According to HSE06, the (001) surface of WMo2Si6 (space group Fmmm, #69) (t_film = 6.8 Å) (remark: doubtful: it includes the strain energy of another functional's geometry) has a surface energy γ of 2.5 J/m^2.

According to HSE06, the (010) surface of Pb5STe4 (space group C2/m, #12) (t_film = 6.7 Å) has a surface energy γ of 0.4 J/m^2.

At the PET-OMat-S (machine-learned potential) level, the (010) surface of Ag2Al (space group P21/m, #11) (t_film = 7.5 Å) shows a surface energy γ of 0.9 J/m^2.

According to HSE06, the (110) surface of FePdNi4 (space group C2/m, #12) (t_film = 12.8 Å) (remark: doubtful: it includes the strain energy of another functional's geometry) has a surface energy γ of 1.7 J/m^2.

According to HSE06, the (0001) surface of MnIr2Al4 (space group R-3m, #166) (t_film = 20.1 Å) (remark: doubtful: it includes the strain energy of another functional's geometry) has a surface energy γ of 1.8 J/m^2.

At the LDA level, the (010) surface of Ga2AlBAs4 (space group Cm, #8) (t_film = 9.6 Å) (remark: doubtful: it includes the strain energy of another functional's geometry) shows a surface energy γ of 0.8 J/m^2.

At the HSE06 level, the (001) surface of Pt3AgCu8 (space group C2/m, #12) (t_film = 6.4 Å) (remark: doubtful: it includes the strain energy of another functional's geometry) shows a surface energy γ of 1.5 J/m^2.

According to PBEsol, the (10-10) surface of TiNiSi (space group P-62m, #189) (t_film = 15.7 Å) has a surface energy γ of 2.9 J/m^2.

According to PET-OMat-S (machine-learned potential), the (10-10) surface of Zr2RuGa3 (space group P63/mmc, #194) (t_film = 13.5 Å) has a surface energy γ of 1.4 J/m^2.

According to PBEsol, the (010) surface of Zr5In (space group Cmmm, #65) (t_film = 6.8 Å) has a surface energy γ of 1.9 J/m^2.

At the rev-vdW-DF2 level, the (110) surface of Ti2Mo2Ru (space group I4/mmm, #139) (t_film = 6.5 Å) (remark: doubtful: it includes the strain energy of another functional's geometry) shows a surface energy γ of 2.9 J/m^2.

According to PBEsol, the (11-20) surface of Hf2ZrVN4 (space group R3m, #160) (t_film = 4.7 Å) has a surface energy γ of 2.8 J/m^2.

According to r2SCAN+SOC, the (100) surface of In2GaAlTe4 (space group I-42m) (12.4 Å film) (remark: doubtful: it includes the strain energy of another functional's geometry) has a surface energy γ of 0.2 J/m^2.

At the r2SCAN level, the (0001) surface of Mg4NiCu2 (space group R-3m) (14.0 Å film) shows a surface energy γ of 0.9 J/m^2.

At the PET-OMat-S (machine-learned potential) level, the (10-10) surface of CoSn8 (space group P-62m, #189) (t_film = 6.9 Å) shows a surface energy γ of 0.2 J/m^2.

According to vdW-DF-cx, the (110) surface of Ag3CuAl3 (space group I4mm, #107) (t_film = 8.4 Å) (remark: doubtful: it includes the strain energy of another functional's geometry) has a surface energy γ of 1.3 J/m^2.